Compound; Space group; System; Method; Remark; Result; experimental value
In-Sn-Bi compound InSnBi; I4mm, tetragonal; -; PET-OMat-S (machine-learned potential); -; V/N 29.5 A^3/atom; -
Ge2As2Te5; P-3m1; -; r2SCAN+rVV10; -; "unit cell dimension a 4.111 Å; lattice parameter c 16.90 Å"; a = 4.084, c = 17.01 Å (trigonal)
YScAu2Ga2; P-3m1; (11-20) surface, 6.6 Å film; r²SCAN; -; theoretical band gap E_g 0.00 eV; -
Au5AgGa; P4/mmm; -; r2SCAN+SOC; -; electronic DOS in a window of about ±0.4 eV centered on the Fermi energy 0.282 states/eV per atom; -
barium magnesium hydride (BaMgH4); Cmcm, orthorhombic; (110) surface plane, 3.9 Å film; MS-B86bl; -; ionization potential 4.69 eV; -
TaW5Mo3; P-1; neutral Mo vacancy (site 3 of 4), 36-atom cell, from the pure elements; HSE; doubtful: it includes the strain energy of another functional's geometry; ΔE_f 4.42 eV; -
Mn-Pd-Ni compound Mn2PdNi3; P2/m, monoclinic; -; r²SCAN; -; magnetic moment 1.60 μB/atom; -
Cs2AsBr5; I4mm, tetragonal; neutral missing Br atom (site 2 of 2), 32-atom cell; HSEsol; -; "theoretical widest gap in the density of states around E_F 2.194 eV; theoretical energy gap between occupied and unoccupied states 2.194 eV; total spin magnetic moment of the cell 1 μB; max. atomic spin moment m_s 0.418 μB"; -
zinc; R-3m, rhombohedral; Cd substitutional (site 1 of 2), 3.7% Cd; r2SCAN+SOC; doubtful: the result may owe much to the strain of another method's geometry; electronic DOS in a window of about ±0.4 eV centered on the Fermi energy 0.191 states/eV per atom; -
Hg5SSeTe3; Cm, monoclinic; Bi-for-Te substitution (site 3 of 3), 1 in 9; PET-OMat-S (machine-learned potential); -; energy of substitution 1.06 eV; -
TiPt2Al4; R-3m; (11-20) surface, 10.7 Å film; HSE; -; theoretical band gap E_g 0.00 eV; -
thallium zinc fluoride (Tl2ZnF4); I4/mmm, tetragonal; (100) surface plane, 8.2 Å film; HSE; -; theoretical E_g^dir 5.194 eV; -
Cu6GaO8; I4/mmm; Co substituting for Cu, 1 in 12; r²SCAN; -; "unit cell dimension a 6.345 Å; lattice parameter c 9.052 Å; average nearest-neighbor distance at the 4-coordinate dopant site 1.815 Å"; -
σ-Ni2P2O7; P21/c; (010) surface, 14.7 Å film; GGA-PBEsol; not the ground state; surface energy 0.63 J m⁻²; -
tin tantalum niobium oxide (SnTaNbO6); Cm, monoclinic; (010) surface plane, 7.7 Å film; HSE; -; ionization potential 6.85 eV; -
BaPtSn3; Fmm2; -; r²SCAN; -; "electronic DOS in a window of about ±0.4 eV centered on the Fermi energy 0.357 states/eV per atom; G_VRH 29.67 GPa; Young's modulus (Voigt–Reuss–Hill average) 77.76 GPa; ν (Hill average) 0.310; polycrystalline P-wave velocity 3.579 km/s; transverse sound velocity v_t of the polycrystalline aggregate 1.877 km/s"; -
U-Pd-Cu compound UPdCu4; F-43m, cubic; -; LDA (VWN); -; theoretical energy gap between occupied and unoccupied states 0.137 eV; -
L12 SnNi3; Pm-3m; -; GGA-PBEsol; -; "ν (Hill average) 0.298; polycrystalline P-wave velocity 5.586 km/s; transverse sound velocity v_t of the polycrystalline aggregate 2.998 km/s; θ_D from the mean sound velocity 430.2 K"; -
zinc diarsenide; P4_32_12, tetragonal; Hg-for-Zn substitution, 1 in 16; HSE; -; "theoretical widest gap in the density of states around E_F 1.575 eV; theoretical energy gap between occupied and unoccupied states 1.575 eV"; undoped ZnAs2 (P21/c): band gap = 0.9 eV (298 K)
Mg2Cd3Se2Te3; Imm2, orthorhombic; (100) surface plane, 8.9 Å film; HSE; doubtful: the cells may differ in a second way, such as a distortion that only some of them made, so their differences needn't come from the stated change; theoretical E_g^dir 2.354 eV; -
molybdenum vanadium telluride (Mo3VTe8); Imm2, orthorhombic; neutral Mo on the Te site (site 3 of 4), 24-atom cell, from the pure elements; r2SCAN+rVV10; doubtful: it includes the strain energy of another functional's geometry; ΔE_f 4.30 eV; -
Sr3P2; P-3m1; (10-10) surface, 8.8 Å film; WC; doubtful: it includes the strain energy of another functional's geometry; surface energy 1.05 J m⁻²; -
Ni-Cu-Sn compound NiCuSn2; P-3m1, trigonal; -; LDA; doubtful: it includes the strain energy of another functional's geometry; formation enthalpy -0.20 eV/atom; -
W5RuIr4; P4/mmm; (101) surface, 10.9 Å film; optB88-vdW; doubtful: it includes the strain energy of another functional's geometry; surface energy 3.48 J m⁻²; -